First-principles data

Crystal	Case	Theory	Remark	Result
breaking of the Si–O bond in the SiO2 model compound Si(OH)3-OSiH3 by the HO2⁻ ion (its O–O bond remaining unbroken) under aqueous conditions	3 further explicit waters, etchant at 1 mol/L, associative path	ωB97M-V/SMD//B3LYP-D4	this method missed its lab check	electronic part (gas phase) of the Gibbs activation barrier at 25 °C 44.4 kJ mol⁻¹; solvation contribution to the Gibbs free energy of activation (implicit solvent, 25 °C) 14.4 kJ mol⁻¹; zero-point vibrational energy (ZPVE) contribution to the Gibbs energy of activation at 25 °C 0.7 kJ mol⁻¹; ΔH_therm contribution to ΔG‡(25 °C) -4.4 kJ mol⁻¹; -TΔS term in the Gibbs free energy barrier at 25 °C 10.9 kJ mol⁻¹
a-SiO2 slab with 4.1 surface OH per nm²	bis(ethylcyclopentadienyl)ruthenium adsorbed on a full inhibitor layer of benzotriazole (bound by benzotriazole + OH* → C6H4N3* + H2O; 2.1 per nm²), 1.45 nm² cell	transition-state theory on HSE06-D3(BJ)//r2SCAN+rVV10	not checked against measurements; one patch of a glass that a learned potential made; the slab has a lower form; with estimated vibrations	Arrhenius desorption activation energy of the intact molecule at 250 °C 0.99 eV; log10 of the rate constant for non-dissociative desorption in s⁻¹ at 150 °C 6.4; log10 of the rate constant for non-dissociative desorption in s⁻¹ at 250 °C 8.7; log10 of the rate constant for non-dissociative desorption in s⁻¹ at 350 °C 10.2